Simulation summary

Within LAK on r²SCAN geometries, an O atom (bonded to 4 Zn; 2.88 Å from the defect) at an O vacancy with one H 2.4 Å away (charge -1; as H on metal; the missing O was bonded to 4 Zn; the metals nearest to the vacant site are Zn at 1.6 Å, Zn at 1.6 Å, Zn at 1.8 Å, Zn at 2.3 Å and Zn at 3.2 Å) in Ga-Zn-O in the amorphous phase (Ga:Zn at. ratio 1:5) (remark: such values missed their lab check; a learned potential made the glass; the structure isn't a minimum in HSE06; it may ionize in a larger cell; metals trap two of the electrons, and in HSE06 such forms are almost never as stable as charge +1) is found to have a quadrupole coupling C_Q of ¹⁷O of -1.99 MHz. MoI$_{4}$* + SiI$_{3}$* → MoI$_{3}$* + SiI$_{4}$* over the Si-terminated (10$\bar{1}$1) surface of the hexagonal polymorph of MoSi$_{2}$ was studied in harmonic transition-state theory on optB88-vdW//rev-vdW-DF2 (remark: the same calculation in rev-vdW-DF2 missed its lab check on barriers; the surface itself rearranges), where its log10 of the backward rate constant in s⁻¹ (300 °C, per site at unit coverages) equals 6.5. An O atom (bonded to 1 In, 1 Ga and 1 Zn; to 2 In, 1 Ga and 1 Zn without the defect; 3.11 Å from the defect) at an O vacancy holding one H (charge -1; as H on metal; the missing O was bonded to 2 In, 1 Ga and 1 Zn; nearest metals Zn at 2.0 Å, In at 2.2 Å, In at 2.3 Å, Ga at 2.5 Å and Ga at 3.3 Å) in amorphous In-Ga-Zn oxide (In:Ga:Zn = 4:1:1) was studied in HSE06 on r²SCAN geometries (remark: such values missed their lab check; a learned potential made the glass; it may ionize in a larger cell; metals trap two of the electrons, and in HSE06 such forms are almost never as stable as charge +1), where its quadrupole coupling C_Q of ¹⁷O equals 4.35 MHz. Within harmonic transition-state theory on optB88-vdW//rev-vdW-DF2, the reaction Ir(EtCp)(chd)* → Ir(cyclo[CH2CHCHCHCHCH])(EtCp)* + H* on Ir(211) precovered with 7.7 CO per nm² (1.82 nm² cell, chd: 1,3-cyclohexadiene) (remark: the same calculation in rev-vdW-DF2 missed its lab check on clean surfaces' barriers; may be too fast, as any rise to the separated fragments isn't counted) is found to have a log10 of the reaction probability per collision from the gas (300 °C, if the layer doesn't block it) of 0.0.